Simulation summary

formula, symmetry, case, theory, result, measured
NbRu2Zn, "P4/mmm, tetragonal", -, r2SCAN, mass density 10.29 g/cm³; energy above the convex hull of competing phases -32 meV per atom; atomization energy per atom 5.45 eV per atom; density of states at the Fermi level 0.42 per eV per atom, -
CaPr2Ta2N6, "I4/mmm, tetragonal", -, r2SCAN, mass density 7.93 g/cm³; energy above the convex hull of competing phases 7 meV per atom, -
Cd5TeS4, I-4, -, r2SCAN, mass density 5.02 g/cm³; energy above the convex hull of competing phases 18 meV per atom; atomization energy per atom 2.68 eV per atom, -
CaRhBi, "Pnma, orthorhombic", -, r2SCAN, mass density 8.43 g/cm³; energy above the convex hull of competing phases 21 meV per atom; atomization energy per atom 3.92 eV per atom; density of states at the Fermi level 0.51 per eV per atom, -
ZnBe4Te5, "I-4, tetragonal", -, r2SCAN+rVV10, mass density 5.24 g/cm³; energy above the convex hull of competing phases 6 meV per atom; atomization energy per atom 3.44 eV per atom, -
BaNd2ZnO5, "I4/mcm, tetragonal", -, r2SCAN+rVV10, mass density 7.24 g/cm³; energy above the convex hull of competing phases -39 meV per atom, -
BiV3O9, C2, no spin, r2SCAN, mass density 4.29 g/cm³; atomization energy per atom 5.49 eV per atom, -
CdAu2SnSeS3, Cm, -, r2SCAN+rVV10, mass density 6.81 g/cm³; energy above the convex hull of competing phases 141 meV per atom; atomization energy per atom 3.32 eV per atom, -
wurtz-stannite CCdTS, -, -, r2SCAN, mass density 4.76 g/cm³; energy above the convex hull of competing phases 9 meV per atom; atomization energy per atom 3.52 eV per atom, "Cu2CdSnS4 (tetragonal, I-42m): density = 4.77 g/cm³ (X-ray density)"
ordered In1.5Al0.5O3, "R-3, rhombohedral", -, r2SCAN, mass density 6.56 g/cm³; energy above the convex hull of competing phases 25 meV per atom; atomization energy per atom 4.97 eV per atom, -
AgHg2GaS4, "I-42m, tetragonal", -, r2SCAN+rVV10, mass density 6.29 g/cm³; energy above the convex hull of competing phases 24 meV per atom; atomization energy per atom 2.91 eV per atom, -
FeCo2Si2, Pmma, -, r2SCAN, mass density 6.57 g/cm³; energy above the convex hull of competing phases 153 meV per atom; atomization energy per atom 4.95 eV per atom; density of states at the Fermi level 0.52 per eV per atom, -
AgGa, "Pnma, orthorhombic", -, r2SCAN, mass density 8.44 g/cm³; energy above the convex hull of competing phases 75 meV per atom; atomization energy per atom 2.79 eV per atom; density of states at the Fermi level 0.27 per eV per atom, -
Fe6CoSi, "P4/mmm, tetragonal", -, r2SCAN+rVV10, mass density 7.75 g/cm³; energy above the convex hull of competing phases 28 meV per atom; atomization energy per atom 5.08 eV per atom; density of states at the Fermi level 0.51 per eV per atom, -
alpha-SrCr2O4, -, -, r2SCAN, mass density 4.86 g/cm³; energy above the convex hull of competing phases -59 meV per atom; atomization energy per atom 5.56 eV per atom, -
Zr5Sn3, P63/mcm, -, r2SCAN, mass density 7.40 g/cm³; energy above the convex hull of competing phases -29 meV per atom; atomization energy per atom 5.41 eV per atom; density of states at the Fermi level 0.49 per eV per atom, -
NbPd2Zn, P4/mmm, -, r2SCAN, mass density 10.25 g/cm³; energy above the convex hull of competing phases 4 meV per atom; atomization energy per atom 4.48 eV per atom; density of states at the Fermi level 0.47 per eV per atom, -
La3Pd4P4, "Immm, orthorhombic", -, r2SCAN, mass density 7.45 g/cm³; energy above the convex hull of competing phases 39 meV per atom; atomization energy per atom 5.06 eV per atom; density of states at the Fermi level 0.34 per eV per atom, -
BaSn3O4, "P-62c, hexagonal", -, r2SCAN+rVV10, mass density 6.10 g/cm³; energy above the convex hull of competing phases 48 meV per atom; atomization energy per atom 4.92 eV per atom, -
Fe21Al2B6, Fm-3m, -, revTPSS, mass density 7.43 g/cm³; density of states at the Fermi level 0.73 per eV per atom, -
LaRuGe3, "I4mm, tetragonal", -, r2SCAN, mass density 7.63 g/cm³; energy above the convex hull of competing phases -41 meV per atom; atomization energy per atom 5.03 eV per atom; density of states at the Fermi level 0.39 per eV per atom, -
Mg8O7(O2), "R-3m, rhombohedral", -, r2SCAN, mass density 3.47 g/cm³; atomization energy per atom 4.95 eV per atom, -
Cu2ZnGeTe3Se, "Cm, monoclinic", -, r2SCAN+rVV10, mass density 5.95 g/cm³; energy above the convex hull of competing phases 44 meV per atom; atomization energy per atom 3.27 eV per atom, -
Ta7Co6, "R-3m, rhombohedral", -, r2SCAN, mass density 14.62 g/cm³; energy above the convex hull of competing phases 51 meV per atom; atomization energy per atom 6.62 eV per atom; density of states at the Fermi level 0.95 per eV per atom, -